At the r²SCAN level, C at the asymmetric 35.4° grain boundary (1 -4 1)/(-11 -4 5) (Σ27) in fcc Cu (lowest-energy decoration found, 9.83 solute atoms per nm²) (remark: not checked against measurements; the solute changed the boundary's structure; a lower structure may exist) shows a mean E_seg per solute from the lowest-energy site in bulk Cu, negative if bound of -1.48 eV.